DFT results

| Compound | System | Theory | Remark | Result |
|---|---|---|---|---|
| wurtzite AlN with 4.17% Ca and 4.17% Zr on the cation sublattice | stress-free, one quasi-random Al44Ca2Zr2N48 cell, uniform polarization reversal through the layered hexagonal structure | r2SCAN+rVV10 | - | volume per cation site at the transition state 20.47 Å^3; (c/a)_TS 1.294; computed band gap Eg (at the transition state) 2.9 eV |
| Hf0.5Zr0.5O2 in the tetragonal P42/nmc structure with Mg replacing 6.25% of the cations, charge-balanced by vacancies on 3.12% of the O sites | clamped to the polar phase's (001) plane at -2% biaxial strain, in its own lowest orientation, one quasi-random Hf15Zr15Mg2O62 cell | r2SCAN+rVV10 | the tetragonal cell is distorted, and is tetragonal only on average | V per cation 32.71 Å^3; σin-plane, mean (+ tensile, − compressive) -4.0 GPa |
| Al–Y co-doped polar o-phase ZrO2 (Pca2_1) with Al on 3.12% and Y on 3.12% of cation sites, compensated by vacancies on 1.56% of O sites | stress-free, one quasi-random Zr30AlYO63 cell, uniform polarization reversal with oxygen crossing the cation planes, through Pbcm | r2SCAN+rVV10 | - | volume per cation site at the transition state 33.21 Å^3; computed band gap Eg (at the transition state) 3.9 eV |
| w-AlN:Sc with Sc at 41.7% of cation sites | (0001) film at -2% biaxial strain, one quasi-random Al28Sc20N48 cell | r2SCAN+rVV10 | - | V per cation 23.31 Å^3; axial ratio c/a 1.580; average internal structural parameter u 0.3876; σin-plane, mean (+ tensile, − compressive) -5.2 GPa |